## Ge•(Si₂Ge) dangling bond near the relaxed Si0.5Ge0.5(001)/SiO2 boundary, 0.9 Å into the Si0.5Ge0.5 from interface 1, total charge 0, reaction: Ge-H → H in one of that atom's back bonds
RPBE + transition-state theory with a kT/h prefactor results
remark: one path at one site in one model; the same calculation in HSE06 missed its lab check
log10(k_f/s⁻¹) with zero-point energy correction at 125 °C: -4.9
log10(k_f/s⁻¹) with zero-point energy correction at 400 °C: 2.6